DFT results

orthorhombic Al2GaBN4 [#42], neutral antisite B on the Ga sublattice, 32-atom cell, from the pure elements / PBE+D3 (remark: doubtful: it includes the strain energy of another functional's geometry) / E_f: -0.32 eV